Calculated properties

crystal & symmetry & method & bulk modulus B [GPa] \\
\hline
InAl3P3Sb & P3m1 & DFT-PBEsol & 71 \\
TlCdRhBr₆ & #149 & PET-MAD-S 1.6 (machine-learned potential) & 18 \\
MgScAu₂Si₂ & #187 & DFT-HSE06 & 110 \\
Mg2NiCu & Fm-3m & PET-OMat-S (machine-learned potential) & 80 \\
RbLi₂ScSb₂ & #164 & DFT (LDA) & 36 \\
Pb₂HfZrO₆ & #1 & DFT-PBEsol & 110 \\
Zn₂CdHgSe₄ & #121 & DFT-PBEsol & 58 \\
Rb₃KSe₂ & #115 & PET-OMat-S (machine-learned potential) & 14 \\
TiRhCuGa & #216 & BEEF-vdW & 153 \\
Nb3RuCN2 & Immm & DFT-PBEsol & 271 \\
LuScV₂O₈ & #82 & DFT-HSE06 & 166 \\
SrMoAsO6 & P312 & PET-OMat-S (machine-learned potential) & 96 \\
BeZnS₂ & #115 & PET-OMat-S+D3(BJ) (machine-learned potential) & 87 \\
LiYTe2 & I41/amd & MACE-MPA-0+D3(BJ) (machine-learned potential) & 39 \\
Al₄P₃As & #160 & GFN1-xTB (tight binding) & 69 \\
KHI₂ & #194 & DFT-PBEsol & 8 \\